Computed values

Calculations on Li2Zn2SbP in P-4m2 with PBEsol+D3(BJ) yield an energy of mixing from LiZnP and LiZnSb in the F-43m structure of 36.98 meV/atom.